Computed values

compound  symmetry  method  result
monoclinic BaCuAs2O7  P2_1/c, monoclinic  r²SCAN  net magnetization 0.00 Bohr magnetons per atom
tetragonal Pd12AgAl3  P4/mmm, tetragonal  r²SCAN  orbital-resolved DOS at EF for Pd 4d (eV⁻¹ per Pd atom) 0.83; orbital-resolved DOS at EF for Ag 4d (eV⁻¹ per Ag atom) 0.15; orbital-resolved DOS at EF for Al 3p (eV⁻¹ per Al atom) 0.14
orthorhombic IrCu2Zn8  Immm, orthorhombic  r²SCAN  heat of formation -0.14 eV atom⁻¹
orthorhombic BaYGa3O7  Cmm2, orthorhombic  r²SCAN shifted to the HSE06 gap  index of refraction for a-polarized light (589 nm) 1.83; nb(589 nm) 1.81; refractive index for 589 nm light polarised parallel to the c-axis 1.85
tetragonal Fe4Pd15Bi  P4/mmm, tetragonal  r²SCAN  maximum ρλ over the transport axes 35.2 ×10⁻¹⁶ Ω m²; spin polarization P of the electric current 64 %
monoclinic Cs3CuF6  C2/m, monoclinic  r²SCAN shifted to the HSE06 gap  long-wavelength index of refraction 1.57; electronic dielectric constant 2.47; refractive index at 589 nm 1.60; Δn(λ → ∞) 0.002; birefringence at 589 nm 0.002; Abbe number 31
monoclinic BaYCoMnO5  Cm, monoclinic  r²SCAN+U  Mn quadrupolar coupling magnitude 17.2 MHz; highest-frequency Mn NQR line 5.16 MHz
monoclinic Ba4IrAg2  C2/m, monoclinic  r²SCAN  volume 38.9 Å3/atom
tetragonal Sr2Ag3ZnGe4  P-4m2, tetragonal  r²SCAN  orbital-resolved DOS at EF for Sr 4d (eV⁻¹ per Sr atom) 0.27; orbital-resolved DOS at EF for Ag 4d (eV⁻¹ per Ag atom) 0.094; orbital-resolved DOS at EF for Zn 3d (eV⁻¹ per Zn atom) 0.014; orbital-resolved DOS at EF for Ge 4s (eV⁻¹ per Ge atom) 0.048; orbital-resolved DOS at EF for Ge 4p (eV⁻¹ per Ge atom) 0.53
tetragonal PuSb  P4/mmm, tetragonal  r²SCAN+rVV10  normalized first moment of the occupied Sb 5p projected density of states about EF -2.43 eV
tetragonal Y2Ni4PdAs3  P-4m2, tetragonal  r²SCAN  R at λ = 450 nm 44 %; R at λ = 550 nm 47 %; R at λ = 633 nm 51 %; R at λ = 650 nm 51 %
triclinic RbCaFe2Br8  P-1, triclinic  HSE  calculated lowest direct bandgap 1.49 eV
tetragonal Ni7Sn2SiP2  I4/mmm, tetragonal  r²SCAN  average Bader volume of Ni 11.9 Å3; average Bader volume of Sn 20.5 Å3; average Bader volume of Si 11.1 Å3; average Bader volume of P 17.6 Å3
tetragonal Rh4ZnAl5  P4/mmm, tetragonal  r²SCAN  electric field gradient Vzz at Zn -0.46 ×10²¹ V/m²; electric field gradient asymmetry η at the zinc nucleus 0.00; Zn quadrupolar coupling magnitude 1.35 MHz; highest-frequency Zn NQR line 0.404 MHz
triclinic CaMoO3  P-1, triclinic  r²SCAN+U  Mo 4d PDOS per atom integrated over occupied states 3.8; occupied Mo 4d band center relative to the valence band maximum -3.99 eV; O 2p PDOS per atom integrated over occupied states 5.1; occupied O 2p band center relative to the valence band maximum -3.97 eV
tetragonal Cu15Zn4Ge  P4/mmm, tetragonal  r²SCAN  Cu–Cu nearest-neighbor distance 2.56 Å; shortest Cu–Zn bond length 2.56 Å; shortest Cu–Ge bond length 2.58 Å
trigonal Ag2ScTi2S6  P-31m, trigonal  r²SCAN  largest sphere-integrated spin magnetic moment 0.32 Bohr magnetons
Cu3NiF6  C2/m  r²SCAN+U  Cu 3d PDOS per atom integrated over occupied states 9.5; occupied Cu 3d band center relative to the valence band maximum -2.78 eV; Ni 3d PDOS per atom integrated over occupied states 8.1; occupied Ni 3d band center relative to the valence band maximum -3.69 eV; F 2p PDOS per atom integrated over occupied states 5.7; occupied F 2p band center relative to the valence band maximum -5.14 eV
tetragonal NbFeCo2  P4/mmm, tetragonal  r²SCAN  net magnetization 1.60 Bohr magnetons per atom
monoclinic Li2NiRhO4  P2/m, monoclinic  r²SCAN+U  local magnetic moment on Ni 1.55 Bohr magnetons; local magnetic moment on Rh -0.39 Bohr magnetons
trigonal Ti3NbAl2  P-3m1, trigonal  r²SCAN  elastic stiffness C11 232 GPa; elastic stiffness C12 91.9 GPa; elastic stiffness C13 77.1 GPa; elastic stiffness C33 213 GPa; elastic stiffness C44 65.2 GPa; elastic stiffness C14 6.8 GPa
KZnScCl6  P-31c  r²SCAN+rVV10 shifted to the HSE06 gap  photon energy at which the direct absorption coefficient reaches 1 μm⁻¹ 5.34 eV; calculated optical absorption onset relative to Eg 0.02 eV; photon energy at which the direct absorption coefficient reaches 10 μm⁻¹ 5.70 eV; optical absorption coefficient for vertical transitions at a wavelength of 589 nm 0.00 per μm; η_max of an ideal 0.5 μm thick solar cell (direct transitions only) 0.0 %
tetragonal Y2Cu4AlGe3  P-4m2, tetragonal  r²SCAN  ratio of absorption cross-section to particle volume for a small sphere suspended in water at wavelengths of 400 to 700 nm 15 μm²/μm³; ratio of absorption cross-section to particle volume for a small sphere suspended in water at wavelengths of 700 to 1350 nm 7.4 μm²/μm³
triclinic InTaF6  P1, triclinic  r²SCAN shifted to the HSE06 gap  photon energy at which the direct absorption coefficient reaches 1 μm⁻¹ 4.90 eV; calculated optical absorption onset relative to Eg 0.06 eV; photon energy at which the direct absorption coefficient reaches 10 μm⁻¹ 5.12 eV; optical absorption coefficient for vertical transitions at a wavelength of 589 nm 0.00 per μm; η_max of an ideal 0.5 μm thick solar cell (direct transitions only) 0.0 %
orthorhombic Sr6MgAg5  Immm, orthorhombic  r²SCAN  color coordinate L* 71; a* (CIELAB colour) -2; CIELAB b* -9; C*ab 9
orthorhombic CuInZrTe2Se  Cmcm, orthorhombic  r²SCAN+rVV10  orbital-resolved DOS at EF for Se 4p (eV⁻¹ per Se atom) 0.004
YPt6In  P4/mmm  r²SCAN  modulus of rigidity 70.9 GPa; Young modulus 190 GPa; Poisson's ratio (μ) 0.34; crystallographic density Dx 17.1 g/cm3; bulk modulus −V(∂P/∂V) 201 GPa; AU 0.28
monoclinic KLiBe2F6  C2/c, monoclinic  r²SCAN + SOC  VB spin splitting 0.00 meV; valence-band spin-splitting strength αv 0.00 eV Å; energy separation of the spin-split conduction bands 0.00 meV; coefficient α of the linear-in-k spin splitting in the conduction band 0.00 eV Å
ScSbTe  I4/mmm  r²SCAN+rVV10  heat of formation -0.97 eV atom⁻¹
monoclinic La2CoSnO6  P2_1/c, monoclinic  r²SCAN+U  largest sphere-integrated spin magnetic moment 2.62 Bohr magnetons; E(best non-AM order) − E(best AM order) -1.0 meV per magnetic atom
Ag2BiSbTe4  P2/m  HSE  calculated band-gap energy 0.00 eV
monoclinic Cu2AgZn2Ga2  C2/m, monoclinic  r²SCAN  average Cu Bader charge -0.17 e; average Ag Bader charge -0.28 e; average Zn Bader charge 0.18 e; average Ga Bader charge 0.12 e